Simulation summary

| Compound | Space group | Method | Lowest ω<sub>opt</sub>(Γ) (< 0 if imaginary) [1/cm] |
|---|---|---|---|
| Pd<sub>2</sub>MgAs | No. 62 | PET-MAD-S 1.6 (machine-learned potential) | 60.20 |
| NiCaAsN | No. 129 | PBEsol | 129.8 |